## BaTi2O5 (barium dititanate) [C2/m]
DFT-PBEsol results
conduction-band effective mass: 0.82 mₑ

## Zr4Cr2IrRh [P4/mmm]
DFT-PBEsol results
net magnetization: 0.21 μB/atom

## MgCo2Zn3Si2 [P3m1]
OFR2 results
density of states within about 0.2 eV of the Fermi energy: 0.254 states/eV per atom

## ε-indium monoselenide [P-6m2]
rev-vdW-DF2 results
volume per atom: 29.9 A^3/atom

## Mn3Co2Ni7 [Pmmm], at 12 GPa
DFT-PBEsol results
net magnetization: 1.02 μB/atom

## Hg2MgSeTe2 [P3m1]
DFT-PBEsol results
volume per atom: 31.8 A^3/atom

## MgIr2Sn2 [Pmmn]
DFT-PBEsol results
volume per atom: 18.6 A^3/atom

## Ag2CdGeS2Se2 [Fmm2]
DFT-PBEsol results
formation enthalpy: -0.29 eV atom⁻¹

## V5Se4 [I4/m], (001) in-plane biaxial strain of +0.75%
DFT-r2SCAN results
calculated energy band gap: 0.00 eV

## ScHf2TiC4 [P2/m]
PET-OMAD-S (machine-learned potential) results
remark: without LO-TO splitting
highest optical phonon frequency at Γ: 670 cm⁻¹

## Cs2Li2NiPdSe4 [Pmm2]
DFT-r2SCAN results
remark: doubtful
directionally averaged hole effective mass (harmonic mean): 2.143 mₑ

## Cr2CN [Ama2]
DFT-PBEsol results
volume per atom: 8.0 A^3/atom

## CaZrWO6 [P312]
DFT-PBEsol results
C44: 42.54 GPa
Poisson's ratio (Hill): 0.297
polycrystalline longitudinal elastic wave velocity v_l: 5.535 km/s
transverse wave speed c_T in a polycrystalline solid: 2.974 km/s
elastic-constant Debye temperature T_D: 416.5 K

## Nb2Si2CGe3 [Cmm2], using the Pb2Si2CGe3 cell parameters
PBEsol+DMFT results
largest long-lived d-shell local moment in the paramagnetic state: 0.443 μB
maximum equal-time d-shell moment: 1.843 μB
mass enhancement m*/m: 1.248

## Sn3As4 [P-43m], under 3 GPa pressure
MACE-MPA-0+D3(BJ) (machine-learned potential) results
volume per atom: 26.1 A^3/atom

## Al3Mo2Cu [P4/mmm], +2% (001) biaxial strain, out-of-plane dimension fixed
DFT-HSE06 results
calculated energy band gap: 0.00 eV

## C6FI2N3O6 [C2]
HSE06+D3 results
calculated smallest direct gap: 3.225 eV

## MgAl10O16 [R3m], ε_[1-100] = +1.6%, uniaxial
DFT-PBEsol results
volume per atom: 9.4 A^3/atom

## Nb3TiO8 [Pmmm]
DFT (LDA) results
remark: doubtful: it includes the strain energy of another functional's geometry
formation enthalpy: -3.11 eV atom⁻¹

## La4SiGeBr4 [P2/m], +1.2% shear strain between [100] and [010]
B1WC results
calculated energy band gap: 0.95 eV

## Cr3In [Pm-3n]
WC results
formation enthalpy: 0.38 eV atom⁻¹

## Mg2Cd3SSe4 [Imm2]
DFT-HSE06 results
calculated energy band gap: 2.38 eV

## Ba2CoZnO2S2 [P3m1], +3.6% (0001) biaxial strain, out-of-plane dimension fixed
LAK results
calculated energy band gap: 1.68 eV

## La2TiGeO7 [Cmc21]
DFT-PBEsol results
calculated energy band gap: 2.56 eV